Simulation summary

According to r2SCAN meta-GGA, Cl at a vacancy trap on the Ir sublattice of iridium monosilicide in Pnma (4 Si and 1 Ir around the chlorine atom) has a shortest Cl-Si interatomic distance of 2.25 Å, a shortest Cl-Ir interatomic distance of 2.34 Å and a Cl–vacancy distance (vacancy on the nearest ideal Ir site) of 0.74 Å.